Compound  System  Theory  Remark  Segregation energy from the film's middle (negative if favorable) [eV per Al]
polar o-phase (Pca21) HfO2 (100) film with 6 layers of metal ions and vacuum on both sides  polar c axis, 1×2 surface cell (51 Å²), unpassivated, 2 Al_Hf + 1 V_O per cell, Al in the surface cation layer  r2SCAN+rVV10  this method missed its lab check; the doped film is only metastable; the doped film is only metastable with the dopants in the middle  -1.299